{"compound": "dicopper oxide (Cu2O)", "space_group": "Imma, orthorhombic", "system": "under biaxial strain of +1% in the (010) plane, other dimensions fixed", "method": "r2SCAN meta-GGA", "remark": "doubtful: the gap is so narrow that the bands may be crossed or inverted", "calculated lowest direct bandgap [eV]": 0.293, "experimental value": "unstrained Cu2O (Pn-3m): band gap 2.17 eV (0 K, direct)"}
{"compound": "zinc telluride (ZnTe)", "space_group": "R-3m, rhombohedral", "method": "HSE12s", "calculated lowest direct bandgap [eV]": 1.710, "harmonic average of the effective mass of holes over crystal directions [m₀]": 0.327, "experimental value": "ZnTe (F-43m): band gap 2.3 eV (300 K); ZnTe (zinc blende, F-43m): hole mass 0.6 m_e (single value)"}
{"compound": "C4H5N3O2", "space_group": "P1, triclinic", "system": "uniaxial strain ∥ [010]: +2%", "method": "r²SCAN+D3(BJ)", "calculated lowest direct bandgap [eV]": 2.464}
{"compound": "Au2 Be1 F4", "space_group": "I-42m, tetragonal", "system": "fixed BeAg2F4 cell", "method": "HSE06 hybrid DFT", "calculated lowest direct bandgap [eV]": 0.957}
{"compound": "F6 Hg1 Mo1", "space_group": "P63/mmc, hexagonal", "method": "r2SCAN meta-GGA", "calculated lowest direct bandgap [eV]": 0.646}
{"compound": "La2 Mg1 S6 Si1", "space_group": "R-3, rhombohedral", "method": "GAM", "calculated lowest direct bandgap [eV]": 1.275}
{"compound": "C8H18P2O4", "space_group": "C2/m, monoclinic", "method": "r²SCAN+rVV10", "remark": "doubtful: the cell isn't fully relaxed", "calculated lowest direct bandgap [eV]": 4.508}
{"compound": "Ba1 O2 Pb1 S2 Zn2", "space_group": "P3m1, trigonal", "method": "HSE06 hybrid DFT", "calculated lowest direct bandgap [eV]": 3.365}
{"compound": "ZnGeP2", "space_group": "Aem2", "method": "B1WC", "calculated lowest direct bandgap [eV]": 1.089, "experimental value": "ZnGeP2 (chalcopyrite, I-42d): smallest direct gap 2.37 eV (300 K, A transition, pseudodirect material)"}
{"compound": "Br6 Cs1 V1", "space_group": "F-43m, cubic", "method": "HSE06 hybrid DFT", "calculated lowest direct bandgap [eV]": 1.384}
{"compound": "PtN2", "space_group": "Pa-3", "system": "-1% biaxial strain in the (111) plane", "method": "r2SCAN meta-GGA", "calculated lowest direct bandgap [eV]": 1.916}
{"compound": "M-niobia", "system": "uniaxial strain ∥ [110]: -2%", "method": "r2SCAN meta-GGA", "calculated lowest direct bandgap [eV]": 2.275, "experimental value": "unstrained Nb2O5 (orthorhombic, Pbam): band gap 3.5 eV"}
{"compound": "Ga4Al3Sb3As4", "space_group": "Imm2", "method": "HSE12", "calculated lowest direct bandgap [eV]": 1.270}
{"compound": "magnesia (MgO)", "method": "rev-vdW-DF2", "calculated lowest direct bandgap [eV]": 4.232, "experimental value": "band gap 7.8 eV (magnesia)"}
{"compound": "Ga5Al3Te3Se5", "space_group": "P3m1", "method": "HSE06+D3(BJ)", "calculated lowest direct bandgap [eV]": 1.347}
{"compound": "Cl1 Se1 Y1", "space_group": "Pmmn, orthorhombic", "method": "MS1", "calculated lowest direct bandgap [eV]": 2.886}
{"compound": "Bi1 O3 Sc1", "space_group": "Cc, monoclinic", "method": "HSEsol", "calculated lowest direct bandgap [eV]": 3.874}
{"compound": "Ge2 Se1 Te3 Zn2", "space_group": "P3m1, trigonal", "system": "fixed Sn2Zn2SeTe3 cell", "method": "r²SCAN-L", "calculated lowest direct bandgap [eV]": 0.235}
{"compound": "C20H28Br2O4", "space_group": "P21/c, monoclinic", "system": "under 4 GPa pressure", "method": "rVV10", "calculated lowest direct bandgap [eV]": 3.459}
{"compound": "Ag2 Ba1 Ge1 S1 Se3", "space_group": "Cm, monoclinic", "system": "uniaxial strain ∥ [100]: -2.25%", "method": "MVS", "calculated lowest direct bandgap [eV]": 1.297}
{"compound": "Al3 Ga5 S3 Se5", "space_group": "P3m1, trigonal", "method": "HSE06+D3", "calculated lowest direct bandgap [eV]": 2.400}
{"compound": "chromium hexafluoride (CrF6)", "space_group": "R-3, rhombohedral", "system": "under 4 GPa pressure", "method": "HSE06 hybrid DFT", "calculated lowest direct bandgap [eV]": 3.082}
{"compound": "Ba3 O9 Ti2 Zr1", "space_group": "P-3m1, trigonal", "method": "DD-RSH-CAM", "calculated lowest direct bandgap [eV]": 4.744}
{"compound": "Cd5ZnS3Te3", "space_group": "Cm", "method": "r2SCAN meta-GGA", "calculated lowest direct bandgap [eV]": 1.093}